First-principles data

crystal & case & functional & remark & result \\
\hline
amorphous Ga-Zn mixed oxide with a molar Ga-to-Zn ratio of 1:5 & Zn atom (bonded to 4 O; 2.50 Å from the defect) at an O vacancy holding two H (charge +2; as one H on metal and a hydroxyl; the missing O was bonded to 4 Zn; nearest metals Zn at 1.9 Å, Zn at 1.9 Å, Zn at 2.3 Å, Zn at 2.9 Å and Zn at 3.1 Å) & HSE06 on r2SCAN geometries & such values missed their lab check; a learned potential made the glass; the sign means little, as η is near 1 & electric quadrupole interaction constant C_Q(⁶⁷Zn) -23.2 MHz \\
amorphous In-Zn mixed oxide with a molar In-to-Zn ratio of 1:2 & Zn atom (bonded to 4 O; 3.98 Å from the defect) at an O vacancy (charge +2; the missing O was bonded to 4 Zn; nearest metals Zn at 2.0 Å, Zn at 2.1 Å, Zn at 2.3 Å, Zn at 2.5 Å and Zn at 3.5 Å) & HSE06 on r2SCAN geometries & such values missed their lab check; a learned potential made the glass; includes a lasting rearrangement of the glass; the sign means little, as η is near 1 & electric quadrupole interaction constant C_Q(⁶⁷Zn) 17.9 MHz \\
amorphous Ga-Zn oxide (Ga:Zn = 1:1) & Zn atom (bonded to 4 O; 2.40 Å from the defect) at interstitial H (charge -1; as a hydroxyl; nearest metals Zn at 2.3 Å, Zn at 2.4 Å, Ga at 2.6 Å, Zn at 2.9 Å and Ga at 2.9 Å) & LAK on r2SCAN geometries & such values missed their lab check; a learned potential made the glass; metals trap two of the electrons; includes a lasting rearrangement of the glass & electric quadrupole interaction constant C_Q(⁶⁷Zn) -8.4 MHz \\
amorphous Ga-Zn mixed oxide with a molar Ga-to-Zn ratio of 1:2 & Zn atom (bonded to 4 O; 2.55 Å from the defect) at interstitial H (charge +1; as a hydroxyl; nearest metals Ga at 2.4 Å, Zn at 2.5 Å, Zn at 2.5 Å, Zn at 2.7 Å and Zn at 2.7 Å) & LAK on r2SCAN geometries & such values missed their lab check; a learned potential made the glass; includes a lasting rearrangement of the glass & electric quadrupole interaction constant C_Q(⁶⁷Zn) 24.7 MHz \\
amorphous In-Zn mixed oxide with a molar In-to-Zn ratio of 1:3 & Zn atom (bonded to 3 O; to 4 O without the defect; 2.48 Å from the defect) at an O vacancy (charge 0; the missing O was bonded to 1 In and 3 Zn; nearest metals In at 1.7 Å, Zn at 1.8 Å, Zn at 2.1 Å, Zn at 2.5 Å and In at 3.3 Å) & LAK on r2SCAN geometries & such values missed their lab check; a learned potential made the glass; it may ionize in a larger cell & electric quadrupole interaction constant C_Q(⁶⁷Zn) 55.2 MHz \\
amorphous In-Zn mixed oxide with a molar In-to-Zn ratio of 1:5 & Zn atom (with a share of the trapped electrons; neighbours O at 1.93 and 1.96 Å; nearest metal Zn at 2.51 Å; 1.59 Å from the defect) at an O vacancy with one H 2.7 Å away (charge -1; as H on metal; the missing O was bonded to 4 Zn; the metals nearest to the vacant site are Zn at 1.6 Å, Zn at 1.7 Å, Zn at 1.7 Å, Zn at 2.8 Å and Zn at 3.1 Å) & r2SCAN & such values missed their lab check; a learned potential made the glass; metals trap two of the electrons, and in HSE06 such forms are almost never as stable as charge +1 & electric quadrupole interaction constant C_Q(⁶⁷Zn) 44.4 MHz; quadrupole asymmetry parameter η 0.14 \\
amorphous In-Ga-Zn oxide (In:Ga:Zn = 1:3:6) & Zn atom (bonded to 4 O; 2.94 Å from the defect) at an O vacancy (charge +2; the missing O was bonded to 1 Ga and 2 Zn; nearest metals Zn at 2.3 Å, Zn at 2.4 Å, Ga at 2.5 Å, Zn at 2.9 Å and Ga at 3.0 Å) & HSE06 on r2SCAN geometries & such values missed their lab check; a learned potential made the glass & electric quadrupole interaction constant C_Q(⁶⁷Zn) 30.1 MHz \\
amorphous In-Ga-Zn oxide (In:Ga:Zn = 2:1:3) & Zn atom (bonded to 4 O; 2.36 Å from the defect) at interstitial H (charge +1; as a hydroxyl; nearest metals Zn at 2.4 Å, Zn at 2.5 Å, In at 2.5 Å, Ga at 2.7 Å and In at 2.7 Å) & r2SCAN & such values missed their lab check; a learned potential made the glass; includes a lasting rearrangement of the glass & electric quadrupole interaction constant C_Q(⁶⁷Zn) -20.6 MHz; quadrupole asymmetry parameter η 0.38 \\
amorphous multicomponent oxide with In, Ga and Zn cations in a mole ratio of 2:1:1 & Zn atom (bonded to 4 O; 3.95 Å from the defect) at an O vacancy with one H 3.7 Å away (charge -1; as H on metal; the missing O was bonded to 1 In, 1 Ga and 1 Zn; the metals nearest to the vacant site are In at 2.2 Å, In at 2.6 Å, Ga at 3.3 Å, Zn at 3.6 Å and Ga at 3.8 Å) & HSE06 on r2SCAN geometries & such values missed their lab check; a learned potential made the glass; it may ionize in a larger cell; metals trap two of the electrons, and in HSE06 such forms are almost never as stable as charge +1; includes a lasting rearrangement of the glass & electric quadrupole interaction constant C_Q(⁶⁷Zn) 28.7 MHz \\
amorphous multicomponent oxide with In, Ga and Zn cations in a mole ratio of 3:2:1 & Zn atom (with a share of the trapped electrons; neighbours O at 2.02, 2.06 and 2.10 Å; nearest metal Ga at 2.71 Å; 1.48 Å from the defect) at an O vacancy (charge 0; the missing O was bonded to 2 In, 1 Ga and 1 Zn; nearest metals Zn at 1.5 Å, Ga at 1.7 Å, In at 2.2 Å, In at 2.7 Å and In at 3.2 Å) & HSE06 on r2SCAN geometries & such values missed their lab check; a learned potential made the glass & electric quadrupole interaction constant C_Q(⁶⁷Zn) 11.5 MHz; quadrupole asymmetry parameter η 0.54 \\
amorphous InGaZnO4 generated with a cooling rate of 3 K/ps & Zn atom (neighbours O at 1.96, 2.00, 2.06 and 2.22 Å; H at 1.74 Å; nearest metal In at 2.86 Å; 1.74 Å from the defect) at an O vacancy with one H 2.4 Å away (charge -1; as H on metal; the missing O was bonded to 2 Ga and 1 Zn; the metals nearest to the vacant site are Zn at 1.4 Å, Ga at 1.4 Å, Ga at 2.0 Å, Zn at 3.4 Å and Zn at 3.7 Å) & r2SCAN & such values missed their lab check; a learned potential made the glass; it may ionize in a larger cell; metals trap two of the electrons, and in HSE06 such forms are almost never as stable as charge +1 & electric quadrupole interaction constant C_Q(⁶⁷Zn) 31.7 MHz; quadrupole asymmetry parameter η 0.14 \\
amorphous In-Ga-Zn oxide (In:Ga:Zn = 1:1:4) & Zn atom (bonded to 4 O; 3.24 Å from the defect) at an O vacancy (charge +2; the missing O was bonded to 1 In, 1 Ga and 2 Zn; nearest metals Zn at 2.1 Å, Zn at 2.3 Å, Ga at 2.3 Å, In at 2.6 Å and Ga at 2.9 Å) & HSE06 on r2SCAN geometries & such values missed their lab check; a learned potential made the glass & electric quadrupole interaction constant C_Q(⁶⁷Zn) -11.1 MHz \\